{"compound": "PdPt", "space_group": "Pmmn", "method": "hybrid DFT (HSE06)", "density of states within about 0.2 eV of the Fermi level [states/eV per atom]": 1.281, "mean Fermi velocity [10⁵ m/s]": 3.394}
{"compound": "CoNiGe₂Si₂", "space_group": "R3m", "method": "DFT (PBEsol)", "density of states within about 0.2 eV of the Fermi level [states/eV per atom]": 0.222, "shear modulus (Hill average) [GPa]": 61.18, "Young's modulus (Hill average) [GPa]": 161.7, "elastic constant C11 [GPa]": 242.7, "elastic constant C12 [GPa]": 113.0, "elastic constant C13 [GPa]": 101.4}
{"compound": "Ba6PtAg", "space_group": "Amm2", "system": "on the lattice of Ca6PtAg", "method": "DFT (r2SCAN)", "density of states within about 0.2 eV of the Fermi level [states/eV per atom]": 0.948}
{"compound": "ZnPt₄Ag₃", "space_group": "I4/mmm", "system": "on the lattice of Mg3Pt4Zn", "method": "r²SCAN+D3(BJ)-ATM", "density of states within about 0.2 eV of the Fermi level [states/eV per atom]": 0.388}